Simulation summary

[DFT-r2SCAN] Ti3RuPd4 (P4/mmm), neutral Ti vacancy (14-fold site), 32-atom cell: mean outward relaxation of the nearest neighbours around the defect = -0.051 Å, largest atomic shift in the host crystal = 0.254 Å
[DFT-r2SCAN] Ca3Ag3As2Sb (No. 157), neutral silver antisite on the arsenic site, 27-atom cell, from the pure elements: ΔE_f = 3.1 eV
[BLYP] AlSb (No. 136) (remark: doubtful: it includes the strain energy of another functional's geometry): ΔH_f = -0.3 eV per atom; vs experiment: AlSb (F-43m): formation enthalpy -50.4 kJ/mol (298 K)
[r2SCAN+rVV10] (001) Pb2PdCl6 surface (No. 14), 8.1 Å film (remark: doubtful: it includes the strain energy of another functional's geometry): surface energy = 0.3 J/m2